First-principles data

Rhodium incorporated on the gallium sublattice in InGaZnO4 (space group P2/m) (Ga/Zn row ordering, q = -1, S = 1/2, near-Cs symmetry) was studied in r2SCAN on HSE06 geometries, where its total spin-up minus spin-down population of the Ga atoms equals 0.00 electrons, its total spin-up minus spin-down population of the In atoms equals 0.00 electrons, its total spin-up minus spin-down population of the O atoms equals 0.17 electrons, its total spin-up minus spin-down population of the Rh atoms equals 0.79 electrons and its total spin-up minus spin-down population of the Zn atoms equals 0.04 electrons.